Task: estimate the r²SCAN result for W2Se3S (space group R3m) (remark: doubtful: it includes the strain energy of another functional's geometry).
Answer: energy of formation -0.68 eV per atom

Q: What does r²SCAN give for a free-standing 2D crystal of WTaTe₄ (remark: doubtful: it includes the strain energy of another functional's geometry)?
A: The energy of formation is -0.20 eV per atom.

Task: estimate the LDA result for ordered Ge₀.₇₅Sn₀.₂₅ (space group P-6m2).
Answer: energy of formation 0.07 eV per atom

Q: What does r2SCAN+rVV10 give for GePb₂C₂ (space group R3m) (remark: doubtful: it includes the strain energy of another functional's geometry)?
A: The energy of formation is 1.00 eV per atom.